First-principles data

Q: What does PBE give for an As-for-Si substitution (next to 5 Si and 5 W) in TaW$_3$Si$_8$ (Fmmm) (on 1 of 16 sublattice sites)?
A: The unit-cell parameter a is 6.509 Å, the length of lattice vector b is 6.502 Å, the c-axis lattice parameter is 15.92 Å, the average of the 10 shortest interatomic distances from the doping site is 2.685 Å and the lattice volume change on a per-atom basis is 0.818 %.